[r²SCAN-D4/SMD//B3LYP-D4 with no outer waters] the aqueous conversion of [In(C2H3O3)(H2O)4]²⁺ (octahedral, singlet, ligand bound by 1 alcohol OH and 1 carboxyl O, protonated at coordinated alcohol O) to [In(C2H3O3)(H2O)6]²⁺ (dodecahedral, singlet, ligand bound by 1 alcohol OH and 1 carboxyl O, protonated at coordinated alcohol O), balanced by liquid water; ligand, in any protonation state: glycolate (remark: not checked against measurements): standard Gibbs energy change (ΔG°, 25 °C) = 15.8 kJ/mol